Calculated properties

- tetragonal In$_6$PAs$_5$ (space group P$\bar{4}$m2, tetragonal): PET-MAD-S 1.6 (machine-learned potential) shear modulus (Hill average) 24.58 GPa, Young's modulus (Hill average) 64.46 GPa, elastic constant C11 95.63 GPa, elastic constant C12 28.12 GPa, elastic constant C13 46.78 GPa, elastic constant C33 77.89 GPa
- monoclinic AgAlSe$_2$O$_8$ (space group C2/m, monoclinic): PBEsol shear modulus (Hill average) 23.53 GPa, Young's modulus (Hill average) 59.64 GPa, Poisson's ratio (Hill average) 0.267, longitudinal speed of sound in a polycrystal 4.099 km/s, transverse speed of sound in a polycrystal 2.311 km/s
- Mg2GeSiN4 (space group I-4): MACE-MPA-0+D3(BJ) (machine-learned potential) shear modulus (Hill average) 90.85 GPa, Young's modulus (Hill average) 230.4 GPa, elastic constant C11 256.0 GPa, elastic constant C12 112.5 GPa, elastic constant C13 142.6 GPa, elastic constant C33 189.8 GPa
- Ba2SrNa (space group P4mm): PET-MAD-S 1.6 (machine-learned potential) shear modulus (Hill average) 6.19 GPa, Young's modulus (Hill average) 14.90 GPa, elastic constant C11 16.49 GPa, elastic constant C12 2.73 GPa, elastic constant C13 6.10 GPa, elastic constant C33 12.53 GPa
- cubic InCu$_4$Sn (space group F$\bar{4}$3m, cubic): PET-MAD-S 1.6 (machine-learned potential) shear modulus (Hill average) 30.50 GPa, Young's modulus (Hill average) 82.77 GPa, elastic constant C11 120.3 GPa, elastic constant C12 84.52 GPa, elastic constant C44 43.63 GPa, Poisson's ratio (Hill average) 0.357
- Ti2Ir2BiSb (space group P-4m2): PET-OMAD-S (machine-learned potential) shear modulus (Hill average) 43.42 GPa, Young's modulus (Hill average) 119.3 GPa, elastic constant C11 223.9 GPa, elastic constant C12 127.2 GPa, elastic constant C13 128.8 GPa, elastic constant C33 206.3 GPa
- Hg4S2SeTe (space group R3m): PBEsol shear modulus (Hill average) 14.12 GPa, Young's modulus (Hill average) 38.79 GPa, elastic constant C11 74.76 GPa, elastic constant C12 40.94 GPa, elastic constant C13 36.66 GPa, elastic constant C33 83.52 GPa
- tetragonal Co$_2$FeAl (space group P4/mmm, tetragonal): PET-OMat-S (machine-learned potential) shear modulus (Hill average) 99.04 GPa, Young's modulus (Hill average) 251.6 GPa, elastic constant C11 336.5 GPa, elastic constant C12 72.23 GPa, elastic constant C13 139.3 GPa, elastic constant C33 266.2 GPa
- CdHgZn5Te7 (space group R3m): Stillinger-Weber (force field) shear modulus (Hill average) 19.44 GPa, Young's modulus (Hill average) 51.59 GPa, elastic constant C11 82.06 GPa, elastic constant C12 38.09 GPa, elastic constant C13 33.22 GPa, elastic constant C33 75.01 GPa
- tetragonal ordered MgSn$_{0.5}$Ge$_{0.5}$P$_2$ (space group I$\bar{4}$, tetragonal): PET-OMAD-S (machine-learned potential) shear modulus (Hill average) 26.71 GPa, Young's modulus (Hill average) 70.13 GPa, elastic constant C11 87.91 GPa, elastic constant C12 50.42 GPa, elastic constant C13 51.23 GPa, elastic constant C33 80.59 GPa
- orthorhombic ordered In$_{0.5}$Al$_{0.5}$N (space group Pmm2, orthorhombic): PBEsol shear modulus (Hill average) 76.72 GPa, Young's modulus (Hill average) 199.4 GPa, Poisson's ratio (Hill average) 0.300, Vickers hardness (empirical estimate) 11.59 GPa, longitudinal speed of sound in a polycrystal 6.974 km/s
- monoclinic ordered ZnS$_{0.25}$Te$_{0.75}$ (space group C2/m, monoclinic): PET-OMat-S (machine-learned potential) shear modulus (Hill average) 21.47 GPa, Young's modulus (Hill average) 54.97 GPa, Poisson's ratio (Hill average) 0.280, longitudinal speed of sound in a polycrystal 3.371 km/s, transverse speed of sound in a polycrystal 1.862 km/s, elastic Debye temperature 218.2 K